Calculated properties

Ti2InBr8 (C2/m) by r2SCAN+U+rVV10 → calculated bandgap energy 0.7 eV
UBiNa2O6 (P2_1/c) by HSE06 → calculated band gap in the presence of spin-orbit coupling 0.00 eV
WCrO4 (Cmmm) by r2SCAN+U → conduction-band density-of-states effective mass 1.3 m_0, effective DOS Nc (T = 300 K) 3.9e+19 cm^-3, separation between the lowest conduction band and the next one of the same spin 1.49 eV, spin splitting between the conduction band edges 1.07 eV, hole mass 0.88 m_0, density of states effective mass of holes 3.6 m_0
Y3Ir2Si4 (C2/m) by r2SCAN → CIELAB lightness L* 73, CIE 1976 a* coordinate 5, yellowness (b*) 8, chroma in the CIE L*a*b* colour space 9